At the r2SCAN+D3(BJ) level, a sheet of BiSbSe<sub>2</sub>Te (R3m) (2 layers) (remark: doubtful) shows an ionisation energy of 5.48 eV.
At the PBE0@PBE level, the (100) surface of SiGeO4 (Cmmm) (6.1 Å film) shows an electron affinity (EA) of 4.45 eV.
At the PBEsol level, Ru<sub>2</sub>ZnSi (P4/mmm) shows a unit-cell parameter a of 2.907 angstrom and a lattice constant c of 6.019 angstrom.
According to PBE, the (110) face of lithium cesium chromate (F-43m) (11.6 Å film) (remark: doubtful) has an ionisation energy of 6.15 eV.
According to PBE+D3, the (010) face of BaCa<sub>2</sub>F<sub>6</sub> (Immm) (8.7 Å film) (remark: doubtful: it includes the strain energy of another functional's geometry) has a surface energy of 0.99 J m-2.
According to r2SCAN, rock salt columbium carbide (Fm-3m) has a density of states within about 0.2 eV of the Fermi energy of 0.354 states/eV per atom and a mean Fermi speed of 8.442 10⁵ m/s.
According to LDA, a sheet of 1T-SnSSe (2 layers) (remark: doubtful) has an ionisation energy of 6.05 eV.
According to RPBE, Hf3NbN4 (Pm-3m) (remark: doubtful: the cell and its end members may not have kept one structure) has an energy relative to the composition-weighted average of HfN and NbN in their Fm-3m forms of -6.715 meV per atom.
According to MACE-MPA-0 (machine-learned potential), a Zn atom occupying a Cu lattice site (ZnCu) (site 3 of 3) in η2-AlCu (1 in 15) has an energy of substitution of 0.60 eV.
According to MACE-MPA-0 (machine-learned potential), inverse perovskite Ca<sub>3</sub>PbO has a max. Γ phonon freq. (computed cell) of 250.3 cm⁻¹.
Measurements on GeTe (R3m) find an optical gap of 0.8 eV (crystalline, approximate absorption edge, probably Burstein-shifted above the true gap). At the r2SCAN level, α-germanium(II) telluride (R3m) shows a calculated E<sub>g</sub> of 0.56 eV.
At the PBEsol level, the (001) surface of PdSn4 (Ccce) (12.8 Å film) shows a surface energy of 0.80 J m-2.